Simulation summary

r2SCAN run on orthorhombic RhPt₃Ge₂ (Pmc2₁) finished: ωp = 3.15 eV, rms Fermi velocity ⟨v_F²⟩^(1/2) = 4.81 ×10⁵ m/s, ρ·λ = 25.6 ×10⁻¹⁶ Ω m², minimum unscreened plasma frequency = 2.45 eV, largest principal value of ωp = 3.79 eV, ρλ product along the best axis = 18.7 ×10⁻¹⁶ Ω m²
r2SCAN run on triclinic Sr₄ZrN₄ (P-1) finished: hydrostatic pressure coefficient of the energy gap = 34.3 meV/GPa, calculated band-gap deformation potential dE_g/d ln V = -2.43 eV, calculated derivative of the smallest direct gap with respect to ln V = -3.10 eV, bulk modulus = 70.9 GPa
r²SCAN+rVV10 run on monoclinic C₈H₁₇BrN₂ (P2₁) finished: average electron effective mass = 1.90 m_e
HSE06 run on hexagonal KGe₂V₃O₉ (P6₃/mmc) finished: calculated smallest direct gap = 3.05 eV
r2SCAN run on Ti3Mo2Si3 (Amm2) finished: product of resistivity and electron mean free path along the least favourable axis = 39.9 ×10⁻¹⁶ Ω m², spin polarization of the current = 6 %
r²SCAN+U+rVV10 run on tetragonal TlAgCoBr₄ (I-4) finished: shortest Co–Br bond length = 2.45 Å, shortest Ag–Br bond length = 2.68 Å, shortest Tl–Br bond length = 3.25 Å
r2SCAN run on orthorhombic La₃SnO₆ (Cmc2₁) finished: optical dielectric constant (real part, 633 nm) = 3.0, imaginary part of the relative permittivity at 633 nm = 1.1
r2SCAN run on W2Ru3Ga (P4/mmm) finished: E_form = -0.09 eV per atom
r²SCAN+rVV10 shifted to the HSE06 gap run on RbLaPuCl6 (P-31c) finished: n⊥c (λ = 589 nm) = 2.51, refractive index nc at 589 nm = 1.71
r2SCAN run on orthorhombic Sr₂Ca₃Mg₂ (Cmmm) finished: electric field gradient (EFG) Vzz at strontium nuclei = -0.74 ×10²¹ V/m², EFG asymmetry (Sr) = 0.55, size of the Sr NMR quadrupolar coupling CQ = 5.45 MHz, highest Sr NQR frequency = 0.886 MHz, electric field gradient (EFG) Vzz at magnesium nuclei = 0.03 ×10²¹ V/m²
r2SCAN run on orthorhombic Ga₄Se₃ (Pnnm) finished: E_form = -0.48 eV per atom
r²SCAN+rVV10 run on monoclinic Cs₄PdP₂Se₈ (P2₁/c) finished: me*[010] = 2.3 m_e, electron effective mass at 8° from the normal to the ab plane = 6.0 m_e, effective mass of electrons at an angle of 8° to the crystallographic a axis = 17 m_e
r2SCAN run on orthorhombic CrNiAs₂ (Pnnm) finished: largest sphere-integrated spin magnetisation = 2.74 μB, total energy of the lowest non-AM ordering minus that of the lowest AM ordering = -15 meV per magnetic atom
r2SCAN run on cubic Ba₂SnSbO₆ (Fm-3m) finished: elastic stiffness C11 = 271 GPa, elastic stiffness C12 = 85.7 GPa, elastic stiffness C44 = 84.4 GPa
r²SCAN+rVV10 run on monoclinic NiP₂S₆ (C2) finished: elastic stiffness C44 = 4.2 GPa, elastic stiffness C55 = 8.4 GPa, elastic stiffness C66 = 37.9 GPa, elastic stiffness C15 = -0.6 GPa, elastic stiffness C25 = -0.6 GPa, elastic stiffness C35 = 0.3 GPa
r2SCAN run on La8O8Te3Se (P4/mmm) finished: E_form = -3.32 eV per atom